First-principles data

DFT (r2SCAN) gives Nb2GaSi3 (Amm2, #38) an average volume per atom of 15.2 Å³ per atom.
DFT (r2SCAN) predicts that YSc6Se8 (Fm-3m, #225) has a compression modulus of 76 GPa.